Calculated properties

compound, space group, method, volume [Å³/atom]
Ge7SnSi2, Imm2, PET-OMat-S (machine-learned potential), 24